Computed values

We ran PBEsol on lead diselenite (PbSe2O5) (P2_1/c, #14) and found that its hole effective mass (harmonic mean over directions) is 1.456 m₀. When Cu3BiP2Cl2 (Fmm2) is calculated with PBE (remark: doubtful), the hole effective mass (harmonic mean over directions) is 0.864 m₀. When elpasolite CLYC is calculated with GLLB-SC (remark: doubtful), the hole effective mass (harmonic mean over directions) is 2.068 m₀. When alumina (Al2O3) (Pna2_1, #33) is calculated with PBE (remark: doubtful), the hole effective mass (harmonic mean over directions) is 5.031 m₀. When HgBe3S2Se2 (Pmm2) is calculated with PBEsol+D3(BJ), the hole effective mass (harmonic mean over directions) is 0.628 m₀. When SnGe6SeTe6 (Cm, #8) is calculated with PBEsol, the hole effective mass (harmonic mean over directions) is 0.260 m₀. When Cd3Zn3TeS2Se3 (P31m, #157) is calculated with GLLB-SC, the hole effective mass (harmonic mean over directions) is 0.335 m₀. We ran r2SCAN on Ga2NbSbO8 (Cm, #8) (lattice parameters set to Al2NbSbO8 values) (remark: doubtful) and found that its hole effective mass (harmonic mean over directions) is 5.991 m₀. When Ga5P2As3 (Cm, #8) ([100] axis strained by +4.5%, remaining dimensions unchanged) is calculated with PBEsol, the hole effective mass (harmonic mean over directions) is 0.091 m₀, the E_strain is 18.93 meV atom⁻¹ and the longitudinal stress in uniaxial tension (+) or compression (−) is 6.181 GPa. We ran LDA+SOC on bismuth scandate (BiScO3) (R3c, #161) (remark: doubtful) and found that its hole effective mass (harmonic mean over directions) is 1.999 m₀. When Zr3Si3N8 (R3) (-1.5% biaxial strain in the (0001) plane) is calculated with LDA, the hole effective mass (harmonic mean over directions) is 1.407 m₀. We ran PBEsol on AlSc2GaN4 (C2/m) and found that its hole effective mass (harmonic mean over directions) is 0.578 m₀. We ran rVV10 on WMoO6 (P2_1/m, #11) (under biaxial strain of +2% in the (001) plane) and found that its hole effective mass (harmonic mean over directions) is 1.827 m₀, its E_strain is 7.986 meV atom⁻¹ and its mean in-plane normal stress in the tension-positive convention is 4.766 GPa. When BaSrHfGeO6 (F-43m, #216) is calculated with r2SCAN (remark: doubtful), the hole effective mass (harmonic mean over directions) is 1.176 m₀. When InAlS3 (Cm) (-3% uniaxial strain along [010], other dimensions held) is calculated with revPBE+D3(BJ), the hole effective mass (harmonic mean over directions) is 0.582 m₀, the E_strain is 7.504 meV atom⁻¹ and the longitudinal stress in uniaxial tension (+) or compression (−) is -4.199 GPa. We ran r2SCAN on CdHg5Te6 (P1, #1) and found that its hole effective mass (harmonic mean over directions) is 0.583 m₀.